{"formula": "LiF(100) slab", "case": "ligand transfer F* + Hacac → acac* + HF, which hands acac to a top Li atom (originally bonded to 5 F), surface area of 1.18 nm² per cell", "xc": "r2SCAN+rVV10", "remark": "the saddle may be that of another motion", "oxygen-lithium distance in the transition-state geometry, for the bond that forms [Å]": 1.95, "hydrogen-fluorine distance in the transition-state geometry, for the bond that forms [Å]": 0.96, "hydrogen-oxygen distance in the transition-state geometry, for the bond that breaks [Å]": 2.33, "lower-bound estimate of the imaginary harmonic frequency at the transition state [1/cm]": 517}